Simulation summary

α-Si3N4, oxygen on the nitrogen site (site 3 of 4), site fraction 1/16 / SevenNet-0+D3(BJ) (machine-learned potential) / substitutional energy -1.1 eV